Computed values

We ran r²SCAN+rVV10 on a surface Pt atom (bonded to 9 Pt, and to O of the adsorbate; level with the adsorbate-free surface's top heavy atom) beside intact adsorbed acetylacetone (enol) on bare Pt(111) surface (adsorbed at a surface density of 0.94 × 10¹⁴ per cm²) and found that its shortest bond length Pt-Pt is 2.72 Å, its longest bond length Pt-Pt is 2.97 Å and its bond length Pt-O (to the adsorbate) is 2.09 Å.